Computed values

monoclinic As2 P1 Sc4 Se1 (#10) / DFT-r2SCAN / elastic constant (C44) 76.7 GPa / elastic constant (C55) 77.1 GPa / elastic constant (C66) 65.3 GPa / elastic constant (C15) -17.8 GPa / elastic constant (C25) 17.3 GPa / elastic constant (C35) -0.2 GPa